Calculated properties

Calculations on a neutral S atom on C's site in H-covered diamond(111) (0.88 nm² cell) with HSE06-D3(BJ)//r²SCAN+rVV10 (remark: r2SCAN+rVV10 missed its lab check; a carrier lies partly on the slab's underside; its electronic state is in doubt; the dopant has lost some of that site's bonds) yield a segregation energy from the eighth atomic layer to the third atomic layer (negative if favourable) of -1.82 eV.